First-principles data

[DFT-r2SCAN] polar orthorhombic (Pca21) Hf0.5Zr0.5O2 with Sc on 3.12% of the cation sites and H on 1.56% of the anion sites, σ = 0, Zr16Hf15ScO63H SQS (one configuration), monodomain, direction 1 = longest axis, direction 3 = +P defined from the fluorite structure (remark: not checked against measurements): d33 = -1.6 pm/V, d31 = -3.5 pm/V, d32 = -2.3 pm/V, d15 = -3.4 pm/V, d24 = 7.2 pm/V, effective piezoelectric coefficient d33,f of a clamped film along c = -3.28 pm/V
[r2SCAN+rVV10] IrO2(110)-supported Rh_6 cluster (bare support), most stable 3D or vertical isomer (remark: the thin slab distorts): min. d(Rh–Rh), intracluster = 2.44 angstrom, nearest-neighbour distance to surface O = 2.02 angstrom, cluster net charge from Bader analysis = 1.85 e, net spin magnetization of the cluster by Hirshfeld partitioning = 1.9 μB, cluster–support adhesion energy, E_adh (gas-phase cluster fixed in the adsorbed geometry as reference, positive for binding) = 13.34 eV
[transition-state theory on r2SCAN+rVV10 with PBEsol's prefactor] isolated W adatom on V(110) (remark: this method missed its lab check on barriers; the slab's magnetism may be an artefact): adatom hop rate per path along the easy diffusion direction at 25 °C = 280000 s⁻¹, adatom hop rate per path along the easy diffusion direction at 100 °C = 6.4e+06 s⁻¹, adatom hop rate per path along the easy diffusion direction at 250 °C = 2.3e+08 s⁻¹, adatom hop rate per path along the easy diffusion direction at 400 °C = 1.6e+09 s⁻¹
[PBEsol ΔSCF on r2SCAN+rVV10 geometries] clean m-ZrO2(-111), C atom (bonded to H, N and 2 C; one of 2 alike) of intact adsorbed SiH3(NiPr2), at a coverage of 0.75/nm² (remark: its lab check passed, but had no case like this): binding energy Eb of the carbon 1s level with respect to the vacuum level of the surface without adsorbates (calibrated to one measured line) = 290.32 eV
[optB88-vdW//rev-vdW-DF2] decomposition of surface-bound CH3CH(CH3)OH to surface-bound CH3CH(CH3)O and H on Ru(0001) with 5.9 coadsorbed Cl atoms per nm², 1.02 nm² surface supercell (remark: the same calculation in rev-vdW-DF2 missed its lab check on clean surfaces' barriers; any barrier to entering the layer is left out): TS energy vs. gas-phase reactant = -0.10 eV
[optB86b-vdW on r2SCAN geometries] dinickel silicide (Ni2Si) (#62), Be on the Si site, rich limits from the elemental reference phases or the onset of spontaneous vacancy formation, neglecting secondary compound phases (remark: not checked against measurements): dissolution energy of Be from bulk Be (Ni-rich) = -1.26 eV, dissolution energy of Be from bulk Be (Si-rich) = 0.35 eV
[DFT-PBEsol] α-cristobalite SiO2(101) with a single-silanol density of 4.9 nm⁻², band of the twist of CH2 bonded to two C (mixed with the rock of CH3 bonded to C; one mode per cell) at the reacting site before the step O-Ru(EtCp)* + N2H4 → O-Ru(NHNH2)* + EtCpH (earlier: Ru(EtCp)(dmpd) binds at O-H and loses dmpd as Hdmpd; dmpd = 2,4-dimethylpentadienyl), 1.6 nm² supercell (remark: not checked against measurements; another conformer than in r2SCAN+rVV10; rough, from few k-points): infrared intensity per cell, sum of the two in-plane polarizations = 3.4 km/mol
[r2SCAN+rVV10] Pca2₁ Hf0.25Zr0.75O2 with 3.12% Si on the cation sites, at zero stress, one Zr24Hf7SiO64 SQS realization, spatially uniform switching, roles of polar and spacer layers exchanged (remark: another path to the same state is lower): volume per cation site at the transition state = 35.75 Å³, calculated E_gap (at the transition state) = 4.88 eV
[DFT-HSE06] silicon dangling bond back-bonded to three O atoms with an Cl atom added, near the interface of SiO2 on silicon(001) (model 2), 2.6 angstroms inside the SiO2 (amorphous) from interface 1 (remark: one site in one model; the site was built around H, so may be tight; a lower structure may be missing; not checked against measurements): ΔE_pass (molecular Cl2 reference, EF at Si midgap, negative if exothermic) = -3.18 eV, ΔE_pass (from HCl, 1/2 H2 released, EF at Si midgap, negative if exothermic) = -2.20 eV
[r2SCAN ΔSCF on HSE06 geometries] Al2O3/Al0.25Ga0.75N(0001), Al atom (bonded to 4 O at 1.75 to 1.78 Å; 2.2 Å from the defect's centre; 4.4 Å into the amorphous Al2O3 from the interface at the Ga face (0001) of Al0.25Ga0.75N) at interstitial H (charge +1; 4.9 Å into the amorphous Al2O3 from the interface at the N face (000-1) of Al0.25Ga0.75N) in a stack (remark: atoms' shifts narrowly missed their lab check; one small model of the interface; the glass has partly ordered; the frozen core made Al's shifts 12% off in test molecules): change in the same atom's Al 2p binding energy on introducing the defect = 1.20 eV
[r2SCAN+rVV10] one Zr atom on a free-standing GaS monolayer missing one S atom from its upper face, as adsorbed, bottom-side approach (remark: this method missed its lab check): height above the mid-plane of the sheet = -3.40 angstrom
[r2SCAN on HSE06 geometries] monoclinic hafnium oxide, N interstitial defect next to Ti on the Hf site, charge 0, spin 1/2, about C1 symmetry, nucleus: O with 1 Ti at 1.94 Å and 2 Hf at 2.05 to 2.11 Å, 2.94 Å from the atom with the most spin (remark: this charge is never the stable one; in a test radical the isotropic part was over 25% off the all-electron value): Fermi contact hyperfine coupling a_iso of ¹⁷O = -6.45 MHz, ¹⁷O anisotropic hfi parameter (A∥ − a)/2 = -3.36 MHz
[HSE06 on r2SCAN+rVV10 geometries] Hf0.5Zr0.5O2:Tm (Pca2₁, 12.5% cation-site substitution, 3.12% of O sites vacant for charge balance), zero stress, single Hf14Zr14Tm4O62 SQS, lowest-energy unconstrained switching path found, 32 f.u. reversed (remark: 4f levels left out): calculated E_gap (at the transition state) = 5.20 eV
[RPBE//rev-vdW-DF2] reaction chd* → cyclo[CH2CHCHCHCHCH]* + H* on Ir(111) precovered with 1.9 (EtCp) per nm², 1.61 nm² cell, chd: 1,3-cyclohexadiene (remark: the clean surface's cell may differ in width): coverage-induced shift of the transition-state energy from its clean-surface value, both relative to the gas phase = 0.54 eV
[DFT-HSE06] silicon (Si), substitutional Te next to substitutional Sb, total magnetization (μB): 0 for q = +1, 1 for q = 0 (remark: it has rearranged away from the named sites; depends on the cell's size): E(+1/0) - E_VBM = 1.06 eV, E_CBM - E(+1/0) = 0.08 eV
[DFT-r2SCAN] amorphous InGaZnO4 of low density (5.53 g/cm³), In atom (bonded to 5 O; 3.46 Å from the defect) at interstitial H (charge +1; as a hydroxyl; nearest metals In at 2.5 Å, In at 2.6 Å, Ga at 2.9 Å, In at 3.2 Å and In at 3.5 Å) (remark: such values missed their lab check, which had only other elements; a learned potential made the glass): ¹¹⁵In NQCC (C_Q) = -140 MHz, quadrupole asymmetry parameter η = 0.61
[r2SCAN+rVV10] GaN(10-10) surface without adsorbates, reaction N2H4 → NHNH2* + H* (dissociative adsorption), surface cell area 0.99 nm²: TS distance between the H and N atoms that become bonded = 1.37 angstrom, TS distance between the N and Ga atoms that become bonded = 2.06 angstrom, TS bond length of the H–N bond that is cleaved = 1.28 angstrom, lower bound on ν_imag at the transition state = 1138 1/cm
[HISS + one-dimensional multiphonon theory with HSE06 coupling] zinc-blende ZnSe (F-43m), Ge on Zn's site, net spin 0 μB at charge +2 and 1 μB at charge +1 (remark: from an extrapolated curve; other routes probably dominate; such values missed their lab check badly, and real capture can be far faster): direct multiphonon-emission cross section for conduction-band electron capture at 300 K, q = +2 = 2.1e-16 cm²
[LAK on r2SCAN geometries] InGaZnO4 (R3m) with Ge on 4% of the Ga sites (4.9×10²⁰ cm⁻³), crystal with Ga and Zn in separate layers, periodic array of neutral dopants, at the undoped r2SCAN lattice, no spin-orbit coupling (remark: not checked against measurements): electron–dopant scattering potential (rms matrix element × cell volume) for states 0.50 Å⁻¹ apart and 0.80 eV from the band edge = 99 eV Å³
[DFT-PBEsol] isolated Ag adatom on Zn(0001) at an A step (square microfacet) (remark: the same calculation in r2SCAN+rVV10 missed its lab check on barriers): activation energy for adatom hopping on the upper terrace = 0.003 eV, energy barrier for hops parallel to the step, at its lower edge = 0.256 eV, Ea for step descent by hopping (initial state at the upper step edge) = 0.050 eV, ΔEES for the hopping mechanism, ETS(descent) − ETS(terrace) = -0.094 eV, step-edge exchange barrier for downward transport, referenced to the adatom at the upper edge = 0.012 eV, additional step-edge barrier for exchange descent, taken as descent saddle energy minus terrace saddle energy = -0.132 eV
[rev-vdW-DF2] reaction Zr(CH3CH(CH2)CH3)I3* → Zr(CH3C(CH2)CH3)I3* + H* on Al-terminated D023-ZrAl3(110) (remark: this method missed its lab check; the barrier may be too low, as DFT didn't follow the whole path): activation energy (Ea) relative to the adsorbed reactant state = 0.54 eV
[ωB97M-V/SMD//B3LYP-D4] oxidation of the Si–H bond in the silicon cluster model SiH(SiH3)2–H by aqueous H2O2, multistep oxidation in 1 M etchant with 4 extra explicit solvent waters (remark: this method missed its lab check; in ωB97M-V/SMD it lies below a neighboring minimum, so is no barrier from that side): relative Gibbs free energy of TS1 (Si-O bond forming and 2 H transfers, 25 °C, separated reactants set to zero) = 96.1 kJ mol⁻¹
[PBE0-D3(BJ)//ωB97X-D3(BJ)] the gas-phase dissociative ionization e⁻ + CoCp(CO)(NCMe) → Co(CO)(NCMe) + Cp⁺ + 2 e⁻, NCMe: acetonitrile (remark: not checked against measurements; a ground state's spin is unsure): thermodynamic energy threshold E_thr at 0 K = 10.92 eV
[RPBE on rescaled r2SCAN geometries] ditantalum nitride (Ta2N) (#164), freestanding 0.7 nm (01-11) film, 9 atomic planes, both surfaces ending in Ta 0.18 Å above the adjacent N plane as cut (remark: this method missed its lab check on elements' work functions): work function Φ = 3.64 eV
[r2SCAN molecular dynamics] bare (110)-oriented GaAs surface, recoil ejection of Ga from the surface, kick 25° from the outward normal at a random open azimuth to the Ga atom with 3 Ga-As bonds to the surface, 0.66 Å below the highest atom, 1.35 nm² cell at 0 K (remark: not checked against measurements; it probably has to squeeze past another atom; from the kinematics of one elastic head-on hit from behind, so not a sputtering threshold): minimum incident He ion energy to reach the recoil threshold = 31.2 eV, minimum incident Ne ion energy to reach the recoil threshold = 9.19 eV, minimum incident Ar ion energy to reach the recoil threshold = 6.91 eV, minimum incident Kr ion energy to reach the recoil threshold = 6.46 eV, minimum incident Xe ion energy to reach the recoil threshold = 7.07 eV, incident e⁻ energy at the onset of ejection by direct momentum transfer = 174 keV
[HISS] bixbyite yttrium oxide, Fe on the Y site, Y site, CN = 6 (O), d_avg = 2.28 Å, M = 5 μB (q = 0), 4 μB (q = -1) (remark: the host also self-traps holes; such values missed their lab check): photon energy of vertical emission on hole capture at charge -1, if radiative = 2.22 eV, vertical valence-band-to-defect transition energy, initial charge 0 = 4.92 eV
[DFT-r2SCAN] aluminum nitride (AlN), Si on the Al site next to Sc on the Al site, charge state -1 (remark: such values missed their lab check, which had only other elements): defect-induced change in the 2p binding energy of one aluminum atom 3.9 Å from the center of the defect (initial-state model, relative to the perfect crystal) = -0.64 eV, defect-induced change in the 2p binding energy of one aluminum atom 4.8 Å from the center of the defect (initial-state model, relative to the perfect crystal) = -0.60 eV
[HSE06 ΔSCF on r2SCAN geometries] amorphous In-Ga-Zn-O (In:Ga:Zn = 1:3:2), O atom (neighbours Zn at 1.84 Å (which has 4 O), Ga at 1.96 Å (4 O), In at 2.11 Å (5 O), Zn at 2.16 Å (5 O); 2.35 Å from the defect) at interstitial H (charge -1; as H on metal; nearest metals Ga at 1.8 Å, In at 2.1 Å, Ga at 2.5 Å, Zn at 2.6 Å and Ga at 2.6 Å) (remark: not checked against measurements; a learned potential made the glass; usually not the lowest form at this charge; without the cell's charged background, about 0.2 eV higher per unit of positive charge): O 1s binding energy relative to the average for oxygen in the defect-free film = -0.74 eV
[HSE06 ΔSCF on r2SCAN+rVV10 geometries] hydroxylated anatase TiO2(001) surface (4.7 terminal OH/nm²), O atom (bonded to C and Si, and to Ti of the surface; one of 2 alike) of intact adsorbed Si(nPr)(OMe)3, at a coverage of 0.78/nm² (remark: its lab check passed, but had no case like this; the real surface's full reconstruction is left out): binding energy Eb of the oxygen 1s level with respect to the vacuum level of the surface without adsorbates (calibrated to one measured line) = 537.67 eV, ΔBE(O 1s) vs. the substrate peak = 1.92 eV
[DFT-HSE06] Cl on O's site in amorphous In-Ga oxide (In:Ga = 1:1), at an O site originally bonded to Ga at 2.02 Å, In at 2.09 Å, In at 2.17 Å, In at 2.33 Å (remark: a learned potential made the glass; not checked against measurements; one site in one model): Fermi level, counted upwards from the conduction band minimum, at which the ion takes two electrons and parts into a neutral O vacancy and a distant ion (charge +1) = 0.08 eV
[PBE0-D3(BJ) on r2SCAN+rVV10 geometries] amorphous SiOCN network in which 11% of the atoms are hydrogen (simulation cell Si40O40N18C10H14), reaction Si-O + CH3OH → Si-OCH3 + H-O of one molecule with one Si-O bond, at one 1.68 Å bond picked for a low product, with the attacked Si bonded to 2 O, 1 N and 1 C, and the leaving O to 2 Si at an angle of 153° to the bond (remark: barely checked against measurements; the glass is a bond-switching model; probably about 0.2 eV too low, to judge by coupled cluster on molecules): TS energy (relative to the isolated molecule and bare glass) = 0.71 eV, reaction barrier measured from the molecule's most stable state beside the bond = 1.43 eV
[PBEsol ΔSCF on r2SCAN+rVV10 geometries] clean Co(0001), O atom (bonded to H and O) of intact adsorbed H2O2, at a coverage of 1.19/nm² (remark: not checked against measurements; at best metastable, as a reacted form is lower): O 1s core-level shift relative to O bonded to H and O in gas-phase H2O2 (adsorbate-free surface's work function added) = -4.23 eV